{"formula": "Na-Bi compound NaBi", "sg": "P4/mmm, tetragonal", "case": "(110)-oriented surface, 9.6 Å thick", "xc": "GGA-PBE", "surface energy [J/m2]": 0.32}
{"formula": "WN (tungsten mononitride)", "sg": "P6₃/mmc, hexagonal", "case": "(10-10)-oriented surface, 9.8 Å thick", "xc": "GGA-PBEsol", "surface energy [J/m2]": 1.38}
{"formula": "half-Heusler YAuSn", "case": "(110)-oriented surface, 7.0 Å thick", "xc": "GGA-PBE", "remark": "doubtful: it includes the strain energy of another functional's geometry", "surface energy [J/m2]": 1.21}
{"formula": "ZrS₂ (zirconium disulphide)", "sg": "P2₁/c, monoclinic", "case": "(010)-oriented surface, 12.7 Å thick", "xc": "vdW-DF-cx", "remark": "doubtful: it includes the strain energy of another functional's geometry", "surface energy [J/m2]": 1.25}
{"formula": "Zr-Cr-Ru compound ZrCrRu₂", "sg": "P4/mmm, tetragonal", "case": "(110)-oriented surface, 8.9 Å thick", "xc": "GGA-PBE", "surface energy [J/m2]": 1.96}
{"formula": "Ba-Al compound BaAl₄", "sg": "I4/mmm, tetragonal", "case": "(100)-oriented surface, 6.8 Å thick", "xc": "PET-OMat-S (machine-learned potential)", "surface energy [J/m2]": 0.70}
{"formula": "NbGa3", "sg": "I4/mmm", "case": "(100) surface, 5.7 Å film", "xc": "GGA-PBE", "remark": "doubtful: it includes the strain energy of another functional's geometry", "surface energy [J/m2]": 1.55}
{"formula": "layered lithium cobaltate", "case": "(11-20)-oriented surface, 4.2 Å thick", "xc": "MACE-MPA-0 (machine-learned potential)", "surface energy [J/m2]": 1.29}
{"formula": "L10 NiFe", "sg": "P4/mmm, tetragonal", "case": "(101)-oriented surface, 10.1 Å thick", "xc": "GGA-PBEsol", "surface energy [J/m2]": 2.52}
{"formula": "vacancy-ordered double perovskite cesium hexachlorotungstate(IV)", "sg": "Fm-3m, cubic", "case": "(111)-oriented surface, 18.3 Å thick", "xc": "GGA-PBEsol", "remark": "doubtful: it includes the strain energy of another functional's geometry", "surface energy [J/m2]": 0.08}
{"formula": "In₅P₃As₂", "sg": "R3m, rhombohedral", "case": "(11-20)-oriented surface, 6.4 Å thick", "xc": "GGA-PBE", "surface energy [J/m2]": 0.55}
{"formula": "9R-zinc(II) sulfide", "case": "(11-20)-oriented surface, 3.7 Å thick", "xc": "SevenNet-l3i5 (machine-learned potential)", "surface energy [J/m2]": 0.32}
{"formula": "alpha-titanium", "sg": "P6₃/mmc, hexagonal", "case": "(11-20)-oriented surface, 8.8 Å thick", "xc": "LDA", "remark": "doubtful: it includes the strain energy of another functional's geometry", "surface energy [J/m2]": 2.20, "expt.": "Ti (P63/mmc): mean surface energy 1.7 J/m²"}
{"formula": "B2 cobalt monosilicide", "case": "(110)-oriented surface, 11.8 Å thick", "xc": "GGA-PBE", "surface energy [J/m2]": 0.87}
{"formula": "NiSi₂ (nickel disilicide)", "sg": "Fm-3m, cubic", "case": "(110)-oriented surface, 3.8 Å thick", "xc": "LDA", "remark": "doubtful: it includes the strain energy of another functional's geometry", "surface energy [J/m2]": 1.66}
{"formula": "Ge₄Si₃C", "sg": "R3m, rhombohedral", "case": "(11-20)-oriented surface, 5.6 Å thick", "xc": "GGA-PBEsol", "surface energy [J/m2]": 0.71}